First-principles data

(0001)-oriented α-Al2O3 with its surface hydroxylated to 15.3 bridging OH per nm², F atom (bonded to C; accepting an H bond from O; one of 2 alike) of intact adsorbed CF2, coverage = 0.73/nm2 by r²SCAN+rVV10 -> bond length F-C 1.40 Å, hydrogen-bond length from H to its acceptor (accepted from O) 2.20 Å, height above the adsorbate-free surface's top heavy atom 2.1 Å
(0001)-oriented crystalline SiO2 (α-quartz) with 9.7 geminal surface hydroxyls per nm², F atom (in CF2; bonded to C; one of 2 alike) of reacted CF2 (turned into CHF2O (with OH from the slab, on Si)), coverage = 0.70/nm2 by r²SCAN+rVV10 (remark: other products may be lower) -> bond length F-C 1.39 Å, height above the adsorbate-free surface's top heavy atom 1.3 Å
Ir(111), with a quarter layer of O in fcc hollows (2×2), F atom (bonded to C) of intact adsorbed CF, coverage 0.98 per nm² by r²SCAN+rVV10 (remark: at best metastable, as a reacted form is lower; a bond of the surface opens) -> bond length F-C 1.32 Å, height above the adsorbate-free surface's top heavy atom 1.8 Å